| compound | symmetry | system | method | remark | result |
|---|---|---|---|---|---|
| Mg2C3 | C2/m | Li_{Mg} defect, 1 out of 24 | HSE | doubtful: it includes the strain energy of another functional's geometry | substitution energy E_sub 1.04 eV |
| MgNi4O8 | R-3m | N_{O} defect (3-fold site), 12.5% N-doped | GGA-PBEsol | - | a 5.603 Å; c lattice constant 14.63 Å; average distance from the impurity site to the 3 nearest atoms 1.875 Å; ΔV/V (per-atom volumes) -1.236 % |
| Ga5Al3N7P | P3m1 | In_{Ga} defect (site 3 of 5), 1 out of 15 | GGA-PBEsol | - | substitution energy E_sub 1.35 eV |
| Sc6Sn2Si | P-62m | (10-10) surface, 6.6 Å film | r2SCAN+SOC | - | workfunction 3.66 eV |